{"compound": "Y5Co2O12", "space_group": "P1", "system": "(010) surface plane, terminated by 2 Y, with 4 O beneath", "method": "r2SCAN+U", "surface energy [J/m2]": 1.64}